First-principles data

Within optB88-vdW on rev-vdW-DF2 geometries, an ordered monolayer of the alcohol C8H18O (R-OH → RO* + H*, R = octyl, H* on a surface anion) on bare w-ZnO(10-10) (packing density 2.98 molecules/nm², 1 per supercell) (remark: this kind of calculation missed its lab check; such changes were mostly too negative) is found to have a change in work function on coating (the step in the vacuum level, with no band bending) of -0.74 eV.

An ordered monolayer of the alkyne C6H10 (R-C≡CH → RCC* + ½ H2, R = butyl) on adsorbate-free RuAl(110) (packing density 3.19 molecules/nm², 2 per supercell) was studied in rev-vdW-DF2 (remark: this kind of calculation missed its lab check; r2SCAN+rVV10's magnetism here may be an artefact; such changes were mostly too negative), where its change in work function on coating equals -1.17 eV.

Within rev-vdW-DF2, an ordered monolayer of the thiol C18H38S (R-SH → RS* + H*, R = octadecyl, H* on a surface anion) on clean (0001) facet of α-phase Al2O3 (packing density 5.11 molecules/nm², 1 per supercell) (remark: this kind of calculation missed its lab check; such changes were mostly too negative) is found to have a change in work function on coating (the step in the vacuum level, with no band bending) of 0.65 eV.

Within r2SCAN+rVV10 on rev-vdW-DF2 geometries, an ordered monolayer of the alcohol C4H10O (R-OH → RO* + H*, R = butyl, H* on a surface anion) on adsorbate-free GaN(10-10) (packing density 4.06 molecules/nm², 2 per supercell) (remark: this kind of calculation missed its lab check; such changes were mostly too negative) is found to have a change in work function on coating (the step in the vacuum level, with no band bending) of -0.29 eV.

Within BEEF-vdW on rev-vdW-DF2 geometries, an ordered monolayer of the carboxylic acid C7HF5O2 (R-COOH → RCOO* + ½ H2, R = pentafluorophenyl) on bare (111)-oriented nickel surface (packing density 3.85 molecules/nm², 2 per supercell) (remark: this kind of calculation missed its lab check; such changes were mostly too negative) is found to have a change in work function on coating of 0.29 eV.